DFT results

PET-OMat-S (machine-learned potential) gives CoIn4Pd (P4/mmm) a bulk modulus K of 78 GPa. r2SCAN+rVV10 predicts that neutral Cu in an interstitial position (Cu(i)) in chromium pentafluoride (CrF5) (C2/c) (36-atom supercell) (remark: doubtful: the moment doesn't fit the electron count, so bands are partly filled on this k-mesh) has a total magnetic moment per cell of 10.2 μ_B and a max. atomic spin moment ms of 1.548 μ_B. r2SCAN+D3(BJ)-ATM predicts that Hf2N3Zr2(001) surface (C2/m) (film thickness 10.8 Å) has an electron work function of 3.53 eV. r2SCAN+SOC predicts that a neutral Mo vacancy (site 1 of 3) in Ta4WMo5 (P4/mmm) (40-atom cell) has a DOS within ~0.4 eV of EF of 0.638 states/eV per atom. LDA gives the (11-20) surface of TiAgIn (P63/mmc) (9.3 Å film) a DOS within ~0.2 eV of EF of 1.031 states/eV per atom. GGA-PBEsol predicts that CoRh(100) surface (I41/amd) (film thickness 7.2 Å) has a surface energy of 2.78 J m⁻². LDA gives a neutral I-site vacancy (VI) in a sheet of BrIS2Sc2 (36-atom supercell) (remark: doubtful) an electron work function of 4.47 eV. r²SCAN gives a neutral Pt-site vacancy (VPt) in Ga3Nb2Pt (P63/mmc) (36-atom supercell) a mean outward relaxation of the nearest neighbours around the defect of -0.218 Å and a largest atomic shift in the host crystal of 0.239 Å. r²SCAN predicts that a (001) surface slab of RhSb (about 10 Å thick, with arsenic in place of the outermost antimony) (remark: doubtful) has a DOS within ~0.2 eV of EF of 0.449 states/eV per atom. rMS-RPBEl predicts that In8Sn(001) surface (I4/mmm) (film thickness 7.5 Å) has an electron work function of 3.84 eV. HSE06 gives Ta at the Zn position (TaZn) in Cu2GeTe4Zn (I-4) (1/4 substitution) a calculated maximum gap around the Fermi energy of 0.203 eV and a calculated energy gap between occupied and unoccupied states of 0.000 eV. HSE12s predicts that BrF2HgRb(010) surface (P21/m) (film thickness 7.3 Å) has a valence band maximum below the vacuum level of 7.47 eV. PET-OMat-S (machine-learned potential) gives Ag4Sn (I4/m) a C44 of 29.86 GPa, a Poisson's ratio νH in the Hill approximation of 0.409, a polycrystalline longitudinal sound velocity of 3.203 km/s, a polycrystalline shear wave velocity of 1.258 km/s and a θD from the mean sound velocity of 158.8 K. HISS gives the (0001) facet of iridium (Ir) (R-3m) (film thickness 13.3 Å) (remark: doubtful: it includes the strain energy of another functional's geometry) a surface energy of 2.45 J m⁻². rVV10 predicts that Bi at the vanadium position (Bi(V)) in trivanadium tetrasulfide (V3S4) (P63/m) (1/12 substitution) has a DOS within ~0.4 eV of EF of 0.565 states/eV per atom. GGA-PBEsol predicts that a neutral O vacancy in Ba2TiMoO6 (I4/mmm) (30-atom cell) has a DOS within ~0.4 eV of EF of 0.415 states/eV per atom. optB88-vdW gives Zn at the Au position (ZnAu) in AgAu2In2Sn (P-4m2) (1/8 substitution) a DOS within ~0.4 eV of EF of 0.351 states/eV per atom. r²SCAN gives B at the C position (BC) (site 7 of 8) in C8Si5W3 (Pm) (1/16 substitution) a DOS within ~0.4 eV of EF of 0.359 states/eV per atom. BEEF-vdW predicts that Ru substituting for Rh (next to 10 Co and 2 Rh) in Rh3Co7 (Cm) (1 in 9) has a DOS within ~0.4 eV of EF of 1.167 states/eV per atom, a spin polarisation of the electronic states near the Fermi level of -27.83 %, a total magnetic moment per cell of 41.21 μ_B and a max. atomic spin moment ms of 1.833 μ_B. HSE06 gives CuEuGa3(100) surface (I4mm) (film thickness 4.2 Å) (remark: not the ground state; doubtful) a DOS within ~0.2 eV of EF of 0.551 states/eV per atom. r2SCAN+SOC predicts that the (110) surface of TiNb2Ru3 (P4/mmm) (6.4 Å film) (remark: doubtful: it includes the strain energy of another functional's geometry) has a surface energy of 2.40 J m⁻². HSE06 predicts that AgAu4Pt(010) surface (Cmc21) (film thickness 7.4 Å) (remark: doubtful: it includes the strain energy of another functional's geometry) has a surface energy of 0.98 J m⁻². HSE06@PBE predicts that the (11-20) surface of Cd2SSe (P3m1) (8.4 Å film) has a valence band maximum below the vacuum level of 6.58 eV. AM05 predicts that Ta substituting for Zr (3-fold site) in Zr3AlC2 MAX phase (P63/mmc) (1 in 24) (remark: doubtful: it includes the strain energy of another functional's geometry) has a substitutional energy of 0.12 eV. MS-PBEl gives ordered Ge0.4Si0.6(110) surface (C2/c) (film thickness: 4.7 Å, termination: H) a calculated smallest direct gap of 3.376 eV. PET-OMat-S (machine-learned potential) gives Ga2In3Lu3Ni (P-62m) a heat of formation of -0.53 eV atom⁻¹. GGA-PBEsol gives a neutral In-site vacancy (VIn) (4-fold site) in a sheet of In2S5Zn2 (36-atom supercell) (remark: doubtful: the moment doesn't fit the electron count, so bands are partly filled on this k-mesh) a total magnetic moment per cell of 2.556 μ_B and a max. atomic spin moment ms of 0.146 μ_B. r²SCAN gives BeZnHg3Te5 (Pm) a cell volume per atom of 31.4 Å3/atom. r2SCAN+D3(BJ)-ATM predicts that Al substituting for Nb in LaNbO4 (I41/a) (1 in 8) has a total magnetic moment per cell of 2 μ_B and a max. atomic spin moment ms of 0.372 μ_B. GGA-PBEsol predicts that a neutral F-site vacancy (VF) (site 1 of 2) in AgBiCu2F8 (I-4) (24-atom supercell) has a total magnetic moment per cell of 3 μ_B and a max. atomic spin moment ms of 0.571 μ_B. r2SCAN+SOC gives Ba2InPt2(010) surface (C2/c) (film thickness 9.3 Å) a calculated band gap of 0.00 eV. r2SCAN+rVV10 predicts that NbSe4W (Pmma) has a DOS within ~0.4 eV of EF of 0.439 states/eV per atom.